- orthorhombic Rb2GeCl4(101) surface (No. 62): r²SCAN+rVV10 surface energy 0.23 J/m²
- rhombohedral HgZn6Ge7F42 (No. 148): r²SCAN shear modulus 30 GPa, Young's modulus 71 GPa